DFT results

the reaction cyclo[C(CH2CH3)(O)CHCHCHCH]* → (EtCp)* + O* on Ru(0001) / RPBE//rev-vdW-DF2 / forward activation barrier from the adsorbed reactant: 0.20 eV
the reaction SiHF* → SiH* + F* on Mo(111) / RPBE//rev-vdW-DF2 / forward activation barrier from the adsorbed reactant: 0.16 eV
Mo(NH$_{2}$)Cl$_{4}$* → MoCl$_{4}$* + NH$_{2}$* on the Mo/N-terminated β-Mo$_{2}$N(001) surface / rev-vdW-DF2 (remark: this method missed its lab check) / forward activation barrier from the adsorbed reactant: 0.84 eV
the reaction CH3CHCH* → CH3CCH* + H* on Si-terminated tetragonal MoSi2(112) / optB88-vdW//rev-vdW-DF2 (remark: the same calculation in rev-vdW-DF2 missed its lab check; the surface itself rearranges; the saddle is mainly another motion than the bond's breaking) / forward activation barrier from the adsorbed reactant: 1.47 eV
elementary step NHNH* + * → NHN* + H* on Ir(211) / r2SCAN+rVV10//rev-vdW-DF2 (remark: the same calculation in rev-vdW-DF2 missed its lab check) / forward activation barrier from the adsorbed reactant: 1.19 eV / E$_{TS}$ − E(gas-phase reactant): -2.11 eV
surface reaction cyclo[CH(O)CHCHCHCHCH](ads) → C$_{6}$H$_{6}$(ads) + O(ads) on Rh(211) / optB88-vdW//rev-vdW-DF2 (remark: the same calculation in rev-vdW-DF2 missed its lab check) / forward activation barrier from the adsorbed reactant: 0.61 eV
elementary step CHCN* + * → CH* + CN* on Si-terminated CoSi$_{2}$(111) / r2SCAN+rVV10//rev-vdW-DF2 (remark: the same calculation in rev-vdW-DF2 missed its lab check) / forward activation barrier from the adsorbed reactant: 1.49 eV
acac loss from adsorbed SiI$_{2}$OC(CH$_{3}$)(CHC(CH$_{3}$)(O)), giving acac* + SiI$_{2}$*, on Co/Si-terminated CoSi(100), acac: acetylacetonate / rev-vdW-DF2 (remark: this method missed its lab check; an adsorbate has partly split; the barrier may be too low, as DFT didn't follow the whole path) / forward activation barrier from the adsorbed reactant: 0.62 eV
the reaction Cu(CH3CH(CH2)CH3)* → Cu* + CH3CH(CH2)CH3* on Al-terminated θ-CuAl2(001) / optB88-vdW//rev-vdW-DF2 (remark: the same calculation in rev-vdW-DF2 missed its lab check) / forward activation barrier from the adsorbed reactant: 0.38 eV
Ti(NH$_{3}$)I$_{3}$* → Ti(NH$_{2}$)I$_{3}$* + H* on N/Ti-terminated TiN(100) / rev-vdW-DF2 (remark: this method missed its lab check) / forward activation barrier from the adsorbed reactant: 0.46 eV
the reaction SiH3Cl* → SiH3* + Cl* on Si-terminated C54-TiSi2(111) precovered with 8.8 Si per nm², 1.36 nm² cell / RPBE//rev-vdW-DF2 (remark: the reactant is unbound in this method, so this means little) / forward activation barrier from the adsorbed reactant: 0.81 eV